Calculations on the band of the rock of CH3 bonded to C (mixed with the skeletal bend at C bonded to three C and O; skeletal bend at Hf bonded to two Cl and three O; the 5th highest in wavenumber of 5 such; one mode per cell) at the reacting site after the step O-HfCl3* + tBuOH → O-HfCl2(OtBu)* + HCl (earlier: HfCl4 binds at O-H and loses Cl as HCl) on low-cristobalite SiO2(101) (single-silanol coverage: 4.9 nm⁻²) (A_cell = 1.6 nm²) with rev-vdW-DF2 (remark: not checked against measurements; the product may have lower forms) yield a per-cell infrared absorption intensity for light polarized normal to the surface of 2.0 km/mol.